Simulation summary

1. La$_{3}$Ru [Pnma, No. 62], Zr$_{La}$ (site 1 of 2), 4.17% Zr: PBEsol DOS within ~0.4 eV of E$_{F}$ 1.140 states/eV per atom
2. Sc$_{5}$Ir$_{3}$ [P6$_{3}$/mcm, No. 193], neutral Sc$_{Ir}$, 32-atom cell: HSEsol DOS within ~0.4 eV of E$_{F}$ 0.681 states/eV per atom
3. dititanium carbide (Ti$_{2}$C) [I4$_{1}$/amd, No. 141], P$_{C}$, 1 in 8: PBEsol DOS within ~0.4 eV of E$_{F}$ 0.614 states/eV per atom
4. ordered TiTa$_{0.25}$Nb$_{0.75}$Ru$_{2}$ [R$\bar{3}$m, No. 166]: HSE06 DOS within ~0.4 eV of E$_{F}$ 0.702 states/eV per atom
5. Yb$_{4}$Rh$_{7}$Sb$_{6}$ [Im$\bar{3}$m, No. 229]: PBEsol+SOC DOS within ~0.4 eV of E$_{F}$ 0.410 states/eV per atom
6. ScZn$_{2}$Ga [P4/mmm, No. 123], Sn$_{Ga}$, 1 in 8: r²SCAN DOS within ~0.4 eV of E$_{F}$ 0.477 states/eV per atom
7. D022 tantalum trialuminide, Mn$_{Ta}$, 20% Mn: HSE06 DOS within ~0.4 eV of E$_{F}$ 0.150 states/eV per atom, spin polarization around the Fermi energy -22.88 %, total spin moment m$_{s}$ of the cell 2.696 μ_B, largest local spin magnetic moment μ$_{spin}$ 3.636 μ_B
8. Ni$_{9}$Al$_{2}$Ge [P4/mmm, No. 123]: PBEsol DOS within ~0.4 eV of E$_{F}$ 0.927 states/eV per atom, spin polarization around the Fermi energy -17.86 %, largest local spin magnetic moment μ$_{spin}$ 0.218 μ_B
9. La$_{2}$Rh$_{3}$CuGa$_{4}$ [P$\bar{4}$m2, No. 115]: HSE06 DOS within ~0.4 eV of E$_{F}$ 0.591 states/eV per atom
10. Ti4C3Bi [R-3m], neutral Bi vacancy, 32-atom cell: r²SCAN (remark: doubtful: the average over energy may be far from the value at the Fermi level itself, and can even change the other way) DOS within ~0.4 eV of E$_{F}$ 0.524 states/eV per atom
11. La$_{2}$Pd$_{4}$AuSb$_{3}$ [C222, No. 21]: HSE06 DOS within ~0.4 eV of E$_{F}$ 0.319 states/eV per atom
12. ScCoP [Pnma, No. 62], neutral v$_{Co}$, 24-atom cell: HISS DOS within ~0.4 eV of E$_{F}$ 0.128 states/eV per atom, spin polarization around the Fermi energy -46.86 %, total spin moment m$_{s}$ of the cell 6.952 μ_B, largest local spin magnetic moment μ$_{spin}$ 1.506 μ_B
13. Pt2ZnGa2 [P-3m1]: HSE06 DOS within ~0.4 eV of E$_{F}$ 0.264 states/eV per atom
14. TiAgCuGa [F$\bar{4}$3m, No. 216]: LDA DOS within ~0.4 eV of E$_{F}$ 0.603 states/eV per atom
15. Zr$_{3}$O [P6$_{3}$22, No. 182], Co$_{Zr}$, 1 in 18: r2SCAN+rVV10 DOS within ~0.4 eV of E$_{F}$ 0.639 states/eV per atom, spin polarization around the Fermi energy 0.16 %, total spin moment m$_{s}$ of the cell 1.278 μ_B, largest local spin magnetic moment μ$_{spin}$ 1.741 μ_B
16. MnFe$_{2}$ZnN [P4/mmm, No. 123]: mBEEF DOS within ~0.4 eV of E$_{F}$ 0.685 states/eV per atom, spin polarization around the Fermi energy -37.43 %, largest local spin magnetic moment μ$_{spin}$ 3.037 μ_B
17. HfTaVSi6 [P2], Nb substituting for Ta, 1 in 4: MS-B86bl DOS within ~0.4 eV of E$_{F}$ 0.285 states/eV per atom
18. Sc3CuZn3Si2 [P-62m]: r2SCAN-L DOS within ~0.4 eV of E$_{F}$ 0.312 states/eV per atom
19. MgHfZn$_{2}$ [Fm$\bar{3}$m, No. 225], Au$_{Zn}$, 1 in 16: HSE06 DOS within ~0.4 eV of E$_{F}$ 0.263 states/eV per atom
20. Y$_{4}$TeSe$_{2}$ [R$\bar{3}$m, No. 166], neutral Se$_{i}$, 28-atom cell: MS0 DOS within ~0.4 eV of E$_{F}$ 0.456 states/eV per atom
21. Sc4RuAg [P4/mmm], neutral Ag vacancy, 24-atom cell: HSE06 DOS within ~0.4 eV of E$_{F}$ 0.610 states/eV per atom
22. Mg2Ge [P31m]: PBEsol DOS within ~0.4 eV of E$_{F}$ 0.240 states/eV per atom
23. La$_{6}$CuSe$_{5}$ [C2/m, No. 12]: HSE06 DOS within ~0.4 eV of E$_{F}$ 0.476 states/eV per atom
24. YZrZn2 [Fm-3m], Sc substituting for Y, 1 in 8: r²SCAN DOS within ~0.4 eV of E$_{F}$ 0.837 states/eV per atom
25. La$_{5}$Ru$_{2}$Sn [Fmmm, No. 69], neutral Ru$_{La}$ (site 3 of 3), 32-atom cell: PBEsol DOS within ~0.4 eV of E$_{F}$ 0.863 states/eV per atom
26. ZrTa$_{2}$MoS$_{8}$ [Pmm2, No. 25]: r2SCAN+rVV10 (remark: doubtful) DOS within ~0.4 eV of E$_{F}$ 0.355 states/eV per atom
27. Ag12Ga3Sn [P4/mmm], neutral Ag vacancy (site 2 of 5), 32-atom cell: BEEF-vdW (remark: doubtful) DOS within ~0.4 eV of E$_{F}$ 0.367 states/eV per atom
28. MgTi$_{2}$Co$_{3}$ [P4/mmm, No. 123]: PBEsol DOS within ~0.4 eV of E$_{F}$ 0.729 states/eV per atom, spin polarization around the Fermi energy 11.02 %, largest local spin magnetic moment μ$_{spin}$ 0.454 μ_B
29. L12 TiPt$_{3}$: LDA DOS within ~0.4 eV of E$_{F}$ 0.807 states/eV per atom
30. HfNbRh6 [P-6m2]: HISS DOS within ~0.4 eV of E$_{F}$ 0.585 states/eV per atom
31. trivanadium tetrasulfide (V$_{3}$S$_{4}$) [P6$_{3}$/m, No. 176]: HSEsol DOS within ~0.4 eV of E$_{F}$ 0.256 states/eV per atom
32. Hf$_{3}$Ta$_{4}$C$_{7}$ [P$\bar{1}$, No. 2], W$_{Hf}$ (site 2 of 2), 1 in 6: HSEsol DOS within ~0.4 eV of E$_{F}$ 0.240 states/eV per atom